First-principles data

formula  symmetry  system  method  result
Cd4S3Se  P3m1  neutral Se vacancy, 32-atom cell  PBE+D3  calculated widest gap near the Fermi level 1.110 eV; calculated gap between filled and empty levels 1.110 eV
defect chalcopyrite ZnGa2S4  I-4  Sb substituting for Zn, 1 in 5  HSE06@PBE  calculated widest gap near the Fermi level 1.392 eV; calculated gap between filled and empty levels 0.914 eV; net spin moment of the cell 1 μB; largest spin moment on one atom 0.217 μB